When an O atom (bonded to C and Si; one of 3 alike) of intact adsorbed Si(OEt)4 on bare Cu(111) (coverage 0.67 per nm²) is calculated with RPBE ΔSCF on r2SCAN+rVV10 geometries (remark: not checked against measurements), the core-level O 1s binding-energy shift (relative to O bonded to C and Si in gaseous Si(OEt)4, after adding the adsorbate-free surface's work function) is -0.19 eV.
When an O atom (of a hydroxyl; neighbours Zn at 1.91 Å (which has 4 O), In at 2.18 Å (6 O); H at 0.973 Å; 0.97 Å from the defect) at interstitial H (charge +1; as a hydroxyl; nearest metals Zn at 2.4 Å, Ga at 2.6 Å, In at 2.7 Å, Ga at 2.9 Å and Ga at 3.3 Å) in a-In–Ga–Zn–O with cation ratio In:Ga:Zn = 1:4:1 is calculated with LAK ΔSCF on r2SCAN geometries (remark: a learned potential made the glass; without the cell's charged background, about 0.2 eV higher per unit of positive charge), the O 1s core-level binding energy shift relative to the O average in the defect-free film is 0.91 eV.
We ran HSE06 ΔSCF on an O atom (bonded to 4 Hf at 2.13 to 2.25 Å; 3.0 Å from the defect's centre; 2.7 Å into the monoclinic HfO2 from the interface) at an O vacancy (charge 0; 3.5 Å into the monoclinic HfO2 from the interface) in a stack of interface model of monoclinic HfO2(001) on a-SiO2 (remark: atoms' shifts narrowly missed their lab check; one small model of the interface) and found that its defect-induced shift in the O 1s binding energy of the same atom is -0.08 eV.
When an O atom (bonded to 1 Al at 1.74 Å and 2 Hf at 2.09 to 2.32 Å; 2.6 Å from the defect's centre; 1.0 Å into the amorphous HfO2 from the interface) at an O vacancy with added H (charge -1; 0.3 Å into the amorphous HfO2 from the interface) in a stack of amorphous HfO2 on amorphous Al2O3 is calculated with PBEsol ΔSCF on HSE06 geometries (remark: atoms' shifts narrowly missed their lab check; one small model of the interface; includes a wider rearrangement of the stack), the core-level shift (CLS) of O 1s from its mean binding energy inside the pristine (defect-free) amorphous HfO2 is 0.11 eV, the O 1s initial-state shift with respect to the average binding energy in the interior of the amorphous HfO2 without the defect is -0.21 eV and the O 1s CLS, screening part (ref. mean line inside defect-free a-HfO2) is 0.32 eV.
When an O atom (in C3H11AlNO3; bonded to 2 O) of the adsorbed product of the step O-AlH2(NMe3)* + O3 → O-AlH(NMe3)(OOOH)* (earlier: AlH3(NMe3) binds at O-H and loses H as H2) on α-cristobalite SiO2(101) surface with 4.9 single silanol groups per nm² (adsorption density 0.61 nm⁻²) is calculated with HSE06 ΔSCF on r2SCAN+rVV10 geometries (remark: not checked against measurements; the product may have lower forms; less sure, as electrons probably drifted into a level that the hole pulls down), the O 1s XPS binding-energy shift relative to O bonded to 2 O in O3 gas is -5.70 eV.
We ran r2SCAN ΔSCF on r2SCAN+rVV10 geometries on an O atom (in AlClHO; bonded to H and Al; accepting an H bond from O) of the adsorbed product of the step O-AlMeCl* + H2O → O-AlCl(OH)* + CH4 (earlier: AlMe2Cl monomer binds at O-H and loses Me as CH4) on hydroxylated hexagonal La2O3(0001), with 10.0 OH per nm² (coverage 0.83 per nm²) (remark: not checked against measurements; one of several forms of this termination; the surface is metastable, as it has a lower form; the product may have lower forms; a little less sure, as it converged slowly) and found that its oxygen 1s core-electron binding energy shift (ΔCEBE) from O bonded to 2 H in gaseous H2O is -4.29 eV and its O 1s final-state shift (screening part only) vs. O bonded to 2 H in H2O(g) is -2.33 eV.
We ran r2SCAN ΔSCF on an O atom (neighbours Ga at 1.85 Å (which has 4 O), Ga at 1.89 Å (4 O), In at 2.13 Å (5 O); 2.38 Å from the defect) at an O vacancy (charge +2; the missing O was bonded to 1 In and 2 Ga; nearest metals Ga at 1.9 Å, In at 2.2 Å, Ga at 2.3 Å, Ga at 3.2 Å and Ga at 3.3 Å) in amorphous In-Ga oxide (In:Ga = 1:5) (remark: not checked against measurements; a learned potential made the glass; without the cell's charged background, about 0.2 eV higher per unit of positive charge) and found that its O 1s core-level binding energy shift relative to the O average in the defect-free film is 0.51 eV.
When an O atom (bonded to 1 H at 0.97 Å, 1 Si at 1.70 Å and 1 Ga at 1.94 Å; bonded to the added H; 1.1 Å into the amorphous SiO2 from the interface at the Ga face (0001) of GaN) at an O vacancy with added H (charge +3; 1.6 Å into the amorphous SiO2 from the interface at the Ga face (0001) of GaN) in a stack of SiO2/GaN structure with polar interfaces is calculated with PBEsol ΔSCF on HSE06 geometries (remark: atoms' shifts narrowly missed their lab check; one small model of the interface; atoms move off their sites; the passivant doesn't stay bonded at the defect), the core-level shift (CLS) of O 1s from its mean binding energy inside the pristine (defect-free) amorphous SiO2 is 2.83 eV, the O 1s initial-state shift with respect to the average binding energy in the interior of the amorphous SiO2 without the defect is 3.29 eV and the O 1s CLS, screening part (ref. mean line inside defect-free a-SiO2) is -0.46 eV.